Within DFT (LDA), the (010) surface of Y5TiN6 [C2/m] (5.0 Å film) is found to have a work function of 2.7 eV.

the RbTlI2(11-20) surface [No. 160] (7.4 Å slab) was studied in TASK, where its electron affinity equals 0.8 eV.

UGe3 [No. 221] was studied in LDA+SOC, where its density of states within about 0.2 eV of the Fermi level equals 1.294 states/eV per atom and its mean Fermi velocity equals 2.277 10⁵ m/s.

Mg4La3Sc [No. 123] was studied in DFT (r2SCAN), where its density of states within about 0.4 eV of the Fermi level equals 1.019 states/eV per atom.

Within DFT (LDA), substitutional W on the Bi site (W_Bi) in Cu2InBi2Se2O4 [No. 139] (site fraction 1/8) is found to have a density of states within about 0.4 eV of the Fermi level of 0.175 states/eV per atom.

Within AM05, gamma-molybdenum monocarbide is found to have a density of states within about 0.4 eV of the Fermi level of 0.237 states/eV per atom.

the Ta3TiC2Sn2(11-20) surface [No. 156] (8.0 Å slab) was studied in HSEsol+SOC, where its calculated band gap equals 0.0 eV.

the SrPtPdO6(11-20) surface [No. 149] (5.2 Å slab) was studied in mBEEF, where its electron affinity equals 6.2 eV.